{"formula": "RuSi", "sg": "Pm-3m, no. 221", "case": "Ar bound to the Ru vacancy, Ar adjacent to 8 Si and 6 Ru", "xc": "r²SCAN", "shortest argon-silicon distance [angstrom]": 2.67, "shortest argon-ruthenium distance [angstrom]": 2.99, "Ar–vacancy distance (vacancy on the nearest ideal Ru site) [angstrom]": 0.00}